Calculated properties

Within r²SCAN, a neutral Y-on-La antisite in La6YS8 (I4/mmm) (30-atom cell) is found to have a density of states within about 0.4 eV of the Fermi level of 0.452 states/eV per atom. Within r²SCAN, Ge_Al in AgAl (Fd-3m, cubic) (1 out of 16) is found to have a density of states within about 0.4 eV of the Fermi level of 0.320 states/eV per atom. Neutral V_Ir (next to 12 Ir) in InIr7 (Fm-3m, cubic) (periodic cell with 32 atoms) was studied in r²SCAN, where its density of states within about 0.4 eV of the Fermi level equals 0.739 states/eV per atom. Within LDA (VWN), Bi_Au in auricupride (AuCu3) (1 out of 8) is found to have a density of states within about 0.4 eV of the Fermi level of 0.289 states/eV per atom. Ge_Si in Pt2Si2Zn (C2/m, monoclinic) (with 25% germanium) was studied in AM05, where its density of states within about 0.4 eV of the Fermi level equals 0.276 states/eV per atom. Zn_Ni in Cu2NiPt (I4/mmm, tetragonal) (1 out of 8) was studied in HSE, where its density of states within about 0.4 eV of the Fermi level equals 0.458 states/eV per atom. Co_Si (4-fold site) in Pt2Si3 (P6_3/mmc, hexagonal) (1 out of 18) was studied in HSE, where its density of states within about 0.4 eV of the Fermi level equals 0.249 states/eV per atom. Si substituting for C (site 3 of 3) in Cu2C3S3 (P-1) (8.33% Si) was studied in GGA-PBEsol, where its density of states within about 0.4 eV of the Fermi level equals 0.226 states/eV per atom. NbO8TiW2 (Cmmm, orthorhombic) was studied in r²SCAN, where its density of states within about 0.4 eV of the Fermi level equals 0.391 states/eV per atom. Within r2SCAN-L, Ga4IrLa2Pd3 (P-4m2, tetragonal) is found to have a density of states within about 0.4 eV of the Fermi level of 0.643 states/eV per atom. Within DFT-LDA, InSc2Se (R-3m, rhombohedral) is found to have a density of states within about 0.4 eV of the Fermi level of 0.525 states/eV per atom. Neutral Al_Pt (next to 2 Al, 1 Ge, 4 Pt and 4 Sc) in AlGePt4Sc2 (Amm2, orthorhombic) (periodic cell with 24 atoms) was studied in GGA-PBEsol, where its density of states within about 0.4 eV of the Fermi level equals 0.336 states/eV per atom. Substitutional vanadium on the Ga site in Ga4Mn (R-3m, rhombohedral) (1 out of 24) was studied in GGA-PBEsol, where its density of states within about 0.4 eV of the Fermi level equals 0.435 states/eV per atom, its net spin moment of the cell equals 0.005 μB and its largest spin moment on one atom equals 0.332 μB. Within HSE, Zr_Ti in orthorhombic LaO3Ti (1 out of 8) (remark: doubtful: the cells may be in different spin or electronic states, so their differences needn't come from the stated change) is found to have a density of states within about 0.4 eV of the Fermi level of 0.323 states/eV per atom. Au substituting for Ru in RuNi3Al4 (Cmmm) (1 in 4) was studied in rev-vdW-DF2, where its density of states within about 0.4 eV of the Fermi level equals 0.456 states/eV per atom. Within HSE, Mn_Ti in GeNbTi (P4/nmm, tetragonal) (1 out of 8) is found to have a density of states within about 0.4 eV of the Fermi level of 0.479 states/eV per atom. Ba6Bi3O2 (I4/mmm, tetragonal) was studied in r²SCAN, where its density of states within about 0.4 eV of the Fermi level equals 0.669 states/eV per atom. As_Te (site 1 of 2) in InScTe2 (R3m, rhombohedral) (1 out of 14) was studied in r²SCAN, where its density of states within about 0.4 eV of the Fermi level equals 0.130 states/eV per atom. Within r²SCAN, Zn_Si in CaLa2Si2 (P4/mbm, tetragonal) (1 out of 12) is found to have a density of states within about 0.4 eV of the Fermi level of 0.534 states/eV per atom. AlCa2F8 (C2/m, monoclinic) was studied in WC, where its density of states within about 0.4 eV of the Fermi level equals 1.059 states/eV per atom. Sn_Sb (4-fold site) in Ru9Sb8Zn7 (Fm-3m, cubic) (1 out of 8) was studied in GGA-PBEsol, where its density of states within about 0.4 eV of the Fermi level equals 0.722 states/eV per atom. A neutral Pd-on-V antisite in VPd2NiGe2 (P-4m2) (24-atom cell) was studied in r2SCAN+rVV10, where its density of states within about 0.4 eV of the Fermi level equals 0.539 states/eV per atom, its spin polarisation near the Fermi level equals -12.35 %, its net spin moment of the cell equals 9.117 μB and its largest spin moment on one atom equals 2.095 μB. Within r2SCAN+SOC, Sn_Nb in Mo3Nb (P4/mmm, tetragonal) (1 out of 8) is found to have a density of states within about 0.4 eV of the Fermi level of 0.585 states/eV per atom. Neutral Sc_Pt in HfPtSc (Pnma, orthorhombic) (periodic cell with 24 atoms) was studied in HSEsol, where its density of states within about 0.4 eV of the Fermi level equals 0.568 states/eV per atom. Pb_Ag in L12 AgPt3 (Pm-3m, cubic) (1 out of 8) was studied in MGGAC, where its density of states within about 0.4 eV of the Fermi level equals 0.788 states/eV per atom. Within HSE12, MgNi2Ta (P4/mmm, tetragonal) is found to have a density of states within about 0.4 eV of the Fermi level of 0.295 states/eV per atom. Within r2SCAN+SOC, B2Pt6Y (P-31m, trigonal) is found to have a density of states within about 0.4 eV of the Fermi level of 0.301 states/eV per atom. Within r²SCAN, neutral Zn_Nb in NbPdTiZn (P4mm, tetragonal) (periodic cell with 32 atoms) is found to have a density of states within about 0.4 eV of the Fermi level of 0.706 states/eV per atom. Cd substituting for W in hexagonal WC (P-6m2) (1 in 18) was studied in GGA-PBEsol, where its density of states within about 0.4 eV of the Fermi level equals 0.226 states/eV per atom. Neutral V_Pd (site 2 of 7) in In5Pd11 (P2/m, monoclinic) (periodic cell with 32 atoms) was studied in GGA-PBEsol, where its density of states within about 0.4 eV of the Fermi level equals 0.424 states/eV per atom. Within GGA-PBEsol, neutral N_i in FeIrV6 (Pm-3, cubic) (periodic cell with 32 atoms) is found to have a density of states within about 0.4 eV of the Fermi level of 0.825 states/eV per atom. Within GGA-PBEsol, neutral Vac_Ga in Ga2NbV2 (P4/mbm, tetragonal) (periodic cell with 30 atoms) is found to have a density of states within about 0.4 eV of the Fermi level of 0.799 states/eV per atom.